Calculated properties

With DFT (PBEsol), we obtain for the (11-20) surface of SnGe3 (P3m1) (8.3 Å film, hydrogen-capped) an E$_{vac}$ − E$_{VBM}$ of 4.6 eV.
With PBEsol+D3, we obtain for a sheet of Ga3Te2Se an E$_{vac}$ − E$_{VBM}$ of 5.1 eV.
With DFT (PBEsol), we obtain for the neutral S$_{Se}$ defect in a sheet of ordered GaSe$_{0.5}$S$_{0.5}$ (36-atom supercell) (remark: doubtful) an E$_{vac}$ − E$_{VBM}$ of 5.9 eV.
With DFT (PBE), we obtain for a sheet of GeP an E$_{vac}$ − E$_{VBM}$ of 5.7 eV.
With DFT (PBEsol), we obtain for the (110) surface of double perovskite Cs2AgInF6 (Fm-3m) (9.6 Å film) an E$_{vac}$ − E$_{VBM}$ of 6.0 eV.
Calculations on the TiSi$_{3}$C$_{4}$ (11$\bar{2}$0) surface (P3m1, no. 156) (6.3 Å thick layer) with DFT-LDA yield an E$_{vac}$ − E$_{VBM}$ of 5.1 eV.
Calculations on the (11-20) surface of Zn2AsBr (R3m) (6.1 Å film) with HSE06 hybrid DFT yield an E$_{vac}$ − E$_{VBM}$ of 5.8 eV.
Calculations on the cristobalite-type BAsO$_{4}$ (100) surface (4.5 Å thick layer) with DFT (PBEsol) yield an E$_{vac}$ − E$_{VBM}$ of 6.5 eV.
With rev-vdW-DF2, we obtain for a sheet of B$_{2}$O$_{3}$ (R$\bar{3}$c, no. 167) (4 ML) an E$_{vac}$ − E$_{VBM}$ of 7.3 eV.
Calculations on the SnSi$_{2}$Ge$_{3}$ (010) surface (Imm2, no. 44) (H-capped slab of thickness 6.1 Å) with DFT (PBE) yield an E$_{vac}$ − E$_{VBM}$ of 4.3 eV.
With PBE+D3(BJ), we obtain for a sheet of As2Se3 (C2/m) (1 layer) an E$_{vac}$ − E$_{VBM}$ of 5.1 eV.
With DFT (PBEsol), we obtain for the (11-20) surface of B2NP (R3m) (8.6 Å film) an E$_{vac}$ − E$_{VBM}$ of 4.8 eV.